Density: calculated and measured

### AgAuTe4 (P2/c)
| source | value | notes |
|---|---|---|
| PBEsol | 8.389 g/cm³ | calculated |
| r2SCAN | 7.661 g/cm³ | calculated |
| PBE | 7.66 g/cm³ | calculated |
| experiment | 8.17 g/cm³ | sylvanite, calculated from lattice constants, X-ray cell |

### TmBr3 (R-3)
| source | value | notes |
|---|---|---|
| PBE | 4.22 g/cm³ | calculated |
| experiment | 5.02 g/cm³ | FeCl3 type |
| experiment | 5.03 g/cm³ | trigonal |

### C15 ZrCo2 (Fd-3m)
| source | value | notes |
|---|---|---|
| PBE | 8.46 g/cm³ | calculated |
| r2SCAN | 8.29 g/cm³ | calculated |
| experiment | 8.46 g/cm³ | - |

### Ba2Sb (I4/mmm)
| source | value | notes |
|---|---|---|
| PBE | 4.945 g/cm³ | calculated |
| r2SCAN | 5.03 g/cm³ | calculated |
| PBEsol | 5.35 g/cm³ | calculated |
| experiment | 5.23 g/cm³ | La2Sb type, X-ray diffraction |

### nowackiite (Cu6Zn3As4S12)
| source | value | notes |
|---|---|---|
| r2SCAN+rVV10 | 4.47 g/cm³ | calculated |
| r2SCAN | 4.4 g/cm³ | calculated |
| experiment | 4.3 g/cm³ | nowackiite, single crystal, calculated from cell, X-ray |
| experiment | 4.38 g/cm³ | hexagonal, calculated from X-ray cell |

### tetragonal AgGaS2
| source | value | notes |
|---|---|---|
| PBE | 4.53 g/cm³ | calculated |
| r2SCAN | 4.66 g/cm³ | calculated |
| HSE06 | 4.61 g/cm³ | calculated |
| experiment | 4.72 g/cm³ | chalcopyrite, X-ray |
| experiment | 4.7 g/cm³ | chalcopyrite, 298 K |
| experiment | 4.69 g/cm³ | single crystal, 298 K, X-ray diffraction |

### AlB2-type TiB2 (P6/mmm)
| source | value | notes |
|---|---|---|
| r2SCAN | 4.52 g/cm³ | calculated |
| PBEsol | 4.592 g/cm³ | calculated |
| PBE | 4.492 g/cm³ | calculated |
| experiment | 4.5 g/cm³ | hexagonal, hP3 |

### Sb2XeF12 (P21)
| source | value | notes |
|---|---|---|
| r2SCAN+rVV10 | 4.07 g/cm³ | calculated |
| experiment | 3.69 g/cm³ | 298 K |

### cubic SrF2 (Fm-3m)
| source | value | notes |
|---|---|---|
| r2SCAN | 4.3 g/cm³ | calculated |
| PBE | 4.15 g/cm³ | calculated |
| HSE06 | 4.25 g/cm³ | calculated |
| experiment | 4.24 g/cm³ | 293 K |
| experiment | 4.2 g/cm³ | - |

### Zr2Ni (I4/mcm)
| source | value | notes |
|---|---|---|
| PBEsol | 7.546 g/cm³ | calculated |
| LDA | 7.757 g/cm³ | calculated |
| experiment | 7.234 g/cm³ | single crystal, 293 K |

### Er2(SO4)3 (Pbcn)
| source | value | notes |
|---|---|---|
| HSE06 | 3.79 g/cm³ | calculated |
| experiment | 3.678 g/cm³ | orthorhombic |

### Ca5Si3 (I4/mcm)
| source | value | notes |
|---|---|---|
| PBE | 2.19 g/cm³ | calculated |
| r2SCAN | 2.19 g/cm³ | calculated |
| PBEsol | 2.265 g/cm³ | calculated |
| experiment | 2.22 g/cm³ | Cr5B3 type, single crystal, X-ray density |

### La2S3 (Pnma)
| source | value | notes |
|---|---|---|
| r2SCAN | 4.91 g/cm³ | calculated |
| LDA | 5.271 g/cm³ | calculated |
| PBE | 4.92 g/cm³ | calculated |
| experiment | 4.9 g/cm³ | α, pycnometry |
| experiment | 5 g/cm³ | orthorhombic |
| experiment | 4.93 g/cm³ | type A |

### Na3CaB5O10 (P-1)
| source | value | notes |
|---|---|---|
| r2SCAN | 2.44 g/cm³ | calculated |
| experiment | 2.437 g/cm³ | triclinic, calculated from X-ray cell, X-ray diffraction |

### α-FeP4 (P21/c)
| source | value | notes |
|---|---|---|
| r2SCAN | 4.15 g/cm³ | calculated |
| experiment | 4.133 g/cm³ | monoclinic |

### cubic perovskite CsCaCl3
| source | value | notes |
|---|---|---|
| PBE | 2.841 g/cm³ | calculated |
| HSE06 | 2.874 g/cm³ | calculated |
| LDA | 3.207 g/cm³ | calculated |
| experiment | 2.9 g/cm³ | - |